Q: What does r2SCAN+D3(BJ) give for monoclinic ordered SnS₁.₅Se₀.₅ in Pm?
A: The energy relative to the P-1 order is 1.968 meV/atom.